a-In–Ga–Zn–O with cation ratio In:Ga:Zn = 2:1:1, O atom (bonded to 2 In, 1 Ga and 1 Zn; 3.48 Å from the defect) at an O vacancy (charge +2; the missing O was bonded to 1 In, 1 Ga and 2 Zn; nearest metals Zn at 1.9 Å, Ga at 2.0 Å, In at 2.0 Å, Zn at 2.7 Å and Zn at 3.7 Å) by LAK on r2SCAN geometries (remark: such values missed their lab check; a learned potential made the glass; includes a lasting rearrangement of the glass) -> NQCC C_Q for ¹⁷O -2.08 MHz
amorphous InGaZnO4 (cooled at 3 K/ps), O atom (bonded to 2 In, 1 Ga and 1 Zn; to 2 In and 2 Zn without the defect; 3.36 Å from the defect) at an O vacancy holding two H (charge +2; as one H on metal and a hydroxyl; the missing O was bonded to 1 In, 1 Ga and 2 Zn; nearest metals Ga at 1.9 Å, Zn at 2.1 Å, Zn at 2.5 Å, In at 2.6 Å and Ga at 3.5 Å) by HSE06 on r2SCAN geometries (remark: such values missed their lab check; a learned potential made the glass; includes a lasting rearrangement of the glass) -> NQCC C_Q for ¹⁷O -2.33 MHz
a-In–Ga–Zn–O with cation ratio In:Ga:Zn = 1:1:4, O atom (bonded to 1 In, 1 Ga and 2 Zn; to 1 In and 3 Zn without the defect; 2.70 Å from the defect) at an O vacancy (charge +2; the missing O was bonded to 1 In, 1 Ga and 2 Zn; nearest metals Ga at 2.0 Å, Zn at 2.1 Å, Zn at 2.6 Å, In at 2.7 Å and Zn at 3.2 Å) by LAK on r2SCAN geometries (remark: such values missed their lab check; a learned potential made the glass; includes a lasting rearrangement of the glass) -> NQCC C_Q for ¹⁷O 3.23 MHz
amorphous In-Ga-Zn oxide (In:Ga:Zn = 3:1:2), O atom (bonded to 3 In; to 4 In without the defect; 2.20 Å from the defect) at an O vacancy (charge 0; the missing O was bonded to 3 In and 1 Zn; nearest metals Zn at 1.6 Å, In at 1.9 Å, In at 2.5 Å, In at 2.9 Å and In at 3.1 Å) by LAK on r2SCAN geometries (remark: such values missed their lab check; a learned potential made the glass; it may ionize in a larger cell) -> NQCC C_Q for ¹⁷O 4.20 MHz
a-In–Ga–Zn–O with cation ratio In:Ga:Zn = 4:2:3, O atom (bonded to 1 Ga and 2 Zn; 2.40 Å from the defect) at interstitial H (charge -1; as a hydroxyl; nearest metals Zn at 2.4 Å, Zn at 2.4 Å, Ga at 2.5 Å, Zn at 2.6 Å and Ga at 2.8 Å) by HSE06 on r2SCAN geometries (remark: such values missed their lab check; a learned potential made the glass; it may ionize in a larger cell; metals trap two of the electrons, and in HSE06 such forms are almost never as stable as charge +1) -> NQCC C_Q for ¹⁷O 5.99 MHz
amorphous In-Ga-Zn oxide (In:Ga:Zn = 5:1:3), O atom (bonded to 2 In and 2 Zn; to 3 In and 1 Zn without the defect; 3.35 Å from the defect) at an O vacancy holding one H (charge +1; as H on metal; the missing O was bonded to 3 In and 1 Zn; nearest metals Zn at 1.6 Å, In at 2.1 Å, In at 2.6 Å, Zn at 3.0 Å and In at 3.0 Å) by LAK on r2SCAN geometries (remark: such values missed their lab check; a learned potential made the glass) -> NQCC C_Q for ¹⁷O 4.34 MHz
a-In–Ga–Zn–O with cation ratio In:Ga:Zn = 1:3:2, O atom (bonded to 2 Ga and 1 Zn; to 2 Ga and 2 Zn without the defect; 3.30 Å from the defect) at an O vacancy holding one H (charge -1; as H on metal; the missing O was bonded to 3 Ga and 1 Zn; nearest metals Ga at 2.0 Å, Ga at 2.2 Å, Ga at 2.4 Å, Zn at 2.4 Å and Ga at 3.0 Å) by DFT-r2SCAN (remark: such values missed their lab check; a learned potential made the glass; it may ionize in a larger cell; metals trap two of the electrons, and in HSE06 such forms are almost never as stable as charge +1; includes a lasting rearrangement of the glass) -> NQCC C_Q for ¹⁷O -3.82 MHz, electric field gradient asymmetry parameter 0.61
amorphous In-Zn oxide (In:Zn = 1:5), O atom (bonded to 1 In and 3 Zn; 3.99 Å from the defect) at interstitial H (charge -1; as a hydroxyl; nearest metals Zn at 2.4 Å, Zn at 2.5 Å, Zn at 2.5 Å, Zn at 2.6 Å and Zn at 2.7 Å) by LAK on r2SCAN geometries (remark: such values missed their lab check; a learned potential made the glass; metals trap two of the electrons, and in HSE06 such forms are almost never as stable as charge +1; includes a lasting rearrangement of the glass) -> NQCC C_Q for ¹⁷O 1.90 MHz
amorphous InGaO_x (In/Ga = 2/1), O atom (bonded to 3 In and 1 Ga at 1.93 to 2.29 Å) (the lower in coupling of 2 such), quenched structure 2, no defects by LAK on r2SCAN geometries (remark: such values missed their lab check; a learned potential made the glass) -> NQCC C_Q for ¹⁷O 1.25 MHz
a-In–Ga–Zn–O with cation ratio In:Ga:Zn = 2:1:2, O atom (bonded to 1 Ga and 3 Zn; 1.88 Å from the defect) at an O vacancy holding one H (charge -1; as H on metal; the missing O was bonded to 2 In and 2 Zn; nearest metals Zn at 2.0 Å, In at 2.1 Å, In at 2.3 Å, Zn at 2.4 Å and Ga at 2.7 Å) by LAK on r2SCAN geometries (remark: such values missed their lab check; a learned potential made the glass; it may ionize in a larger cell; metals trap two of the electrons, and in HSE06 such forms are almost never as stable as charge +1) -> NQCC C_Q for ¹⁷O -2.05 MHz
amorphous InZnO_x (In/Zn = 1/3), O atom (bonded to 1 In and 3 Zn; 2.70 Å from the defect) at an O vacancy holding two H (charge +2; as one H on metal and a hydroxyl; the missing O was bonded to 3 In and 1 Zn; nearest metals Zn at 2.1 Å, In at 2.1 Å, In at 2.2 Å, In at 2.7 Å and Zn at 2.8 Å) by HSE06 on r2SCAN geometries (remark: such values missed their lab check; a learned potential made the glass) -> NQCC C_Q for ¹⁷O 2.73 MHz
a-In–Ga–Zn–O with cation ratio In:Ga:Zn = 1:1:2, O atom (bonded to 2 In and 2 Zn at 1.96 to 2.15 Å), quenched structure 6, no defects by r2SCAN with semicore states (remark: such values missed their lab check; a learned potential made the glass) -> NQCC C_Q for ¹⁷O -1.40 MHz
a-In–Ga–Zn–O with cation ratio In:Ga:Zn = 2:1:3, O atom (bonded to 1 In, 1 Ga and 1 Zn; 2.55 Å from the defect) at an O vacancy (charge 0; the missing O was bonded to 1 In, 2 Ga and 1 Zn; nearest metals Ga at 1.5 Å, In at 1.9 Å, Zn at 2.0 Å, Ga at 2.4 Å and In at 3.2 Å) by HSE06 on r2SCAN geometries (remark: such values missed their lab check; a learned potential made the glass; the sign means little, as η is near 1) -> NQCC C_Q for ¹⁷O 4.55 MHz
amorphous InGaO_x (In/Ga = 1/1), O atom (bonded to 1 In and 2 Ga; 3.02 Å from the defect) at an O vacancy holding one H (charge +1; as H on metal; the missing O was bonded to 1 In and 2 Ga; nearest metals Ga at 1.8 Å, In at 2.0 Å, Ga at 2.7 Å, Ga at 3.0 Å and In at 3.2 Å) by LAK on r2SCAN geometries (remark: such values missed their lab check; a learned potential made the glass; the sign means little, as η is near 1) -> NQCC C_Q for ¹⁷O 3.37 MHz
a-In–Ga–Zn–O with cation ratio In:Ga:Zn = 1:2:1, O atom (bonded to 1 In, 1 Ga and 2 Zn; 3.87 Å from the defect) at interstitial H (charge -1; as H on metal; nearest metals Ga at 1.6 Å, Zn at 2.1 Å, Ga at 2.7 Å, Ga at 3.1 Å and Ga at 3.2 Å) by LAK on r2SCAN geometries (remark: such values missed their lab check; a learned potential made the glass; usually not the lowest form at this charge; includes a lasting rearrangement of the glass) -> NQCC C_Q for ¹⁷O -2.42 MHz
amorphous InGaO_x (In/Ga = 1/5), O atom (bonded to 2 In and 1 Ga; 3.94 Å from the defect) at interstitial H (charge +1; as a hydroxyl; nearest metals Ga at 2.3 Å, Ga at 2.4 Å, Ga at 2.5 Å, In at 3.1 Å and In at 3.2 Å) by HSE06 on r2SCAN geometries (remark: such values missed their lab check; a learned potential made the glass) -> NQCC C_Q for ¹⁷O 5.45 MHz
amorphous InZnO_x (In/Zn = 1/1), O atom (bonded to 4 In; 3.21 Å from the defect) at interstitial H (charge -1; as a hydroxyl; nearest metals In at 2.6 Å, In at 2.6 Å, Zn at 2.7 Å, In at 2.7 Å and Zn at 2.7 Å) by DFT-r2SCAN (remark: such values missed their lab check; a learned potential made the glass; the structure isn't a minimum in HSE06; it may ionize in a larger cell; metals trap two of the electrons, and in HSE06 such forms are almost never as stable as charge +1; includes a lasting rearrangement of the glass) -> NQCC C_Q for ¹⁷O -1.78 MHz, electric field gradient asymmetry parameter 0.61
amorphous Ga2O3, O atom (bonded to 3 Ga at 1.82 to 2.00 Å), defect-free, quenched sample 2 by LAK on r2SCAN geometries (remark: such values missed their lab check; a learned potential made the glass) -> NQCC C_Q for ¹⁷O 5.49 MHz
amorphous GaZnO_x (Ga/Zn = 1/2), O atom (bonded to 1 Ga and 2 Zn; 3.36 Å from the defect) at an O vacancy holding one H (charge -1; as H on metal; the missing O was bonded to 4 Zn; nearest metals Zn at 1.6 Å, Zn at 1.8 Å, Zn at 1.9 Å, Zn at 2.1 Å and Zn at 2.9 Å) by HSE06 on r2SCAN geometries (remark: such values missed their lab check; a learned potential made the glass; it may ionize in a larger cell; metals trap two of the electrons, and in HSE06 such forms are almost never as stable as charge +1) -> NQCC C_Q for ¹⁷O 4.72 MHz
amorphous GaZnO_x (Ga/Zn = 1/5), O atom (bonded to 2 Ga and 1 Zn; 2.53 Å from the defect) at an O vacancy holding two H (charge +2; as one H on metal and a hydroxyl; the missing O was bonded to 2 Ga and 1 Zn; nearest metals Ga at 1.4 Å, Zn at 1.9 Å, Ga at 2.3 Å, Zn at 3.6 Å and Zn at 3.6 Å) by HSE06 on r2SCAN geometries (remark: such values missed their lab check; a learned potential made the glass; includes a lasting rearrangement of the glass) -> NQCC C_Q for ¹⁷O 5.80 MHz
a-In–Ga–Zn–O with cation ratio In:Ga:Zn = 4:1:1, O atom (bonded to 2 In, 1 Ga and 1 Zn; to 2 In and 1 Ga without the defect; 3.44 Å from the defect) at an O vacancy holding two H (charge +2; as one H on metal and a hydroxyl; the missing O was bonded to 2 In, 1 Ga and 1 Zn; nearest metals In at 1.6 Å, Ga at 2.4 Å, In at 2.5 Å, Zn at 2.8 Å and In at 3.7 Å) by HSE06 on r2SCAN geometries (remark: such values missed their lab check; a learned potential made the glass) -> NQCC C_Q for ¹⁷O 2.46 MHz
a-In–Ga–Zn–O with cation ratio In:Ga:Zn = 1:3:6, O atom (bonded to 1 In, 1 Ga and 2 Zn; 3.42 Å from the defect) at an O vacancy holding one H (charge -1; as H on metal; the missing O was bonded to 2 Ga and 1 Zn; nearest metals Ga at 1.8 Å, Zn at 2.0 Å, Ga at 2.4 Å, Zn at 2.5 Å and Zn at 3.1 Å) by HSE06 on r2SCAN geometries (remark: such values missed their lab check; a learned potential made the glass; it may ionize in a larger cell; metals trap two of the electrons, and in HSE06 such forms are almost never as stable as charge +1) -> NQCC C_Q for ¹⁷O -2.60 MHz
amorphous In2O3, O atom (bonded to 3 In; 3.51 Å from the defect) at interstitial H (charge -1; as H on metal; nearest metals In at 1.8 Å, In at 2.2 Å, In at 2.8 Å, In at 3.4 Å and In at 3.5 Å) by LAK on r2SCAN geometries (remark: such values missed their lab check; a learned potential made the glass; usually not the lowest form at this charge) -> NQCC C_Q for ¹⁷O 4.82 MHz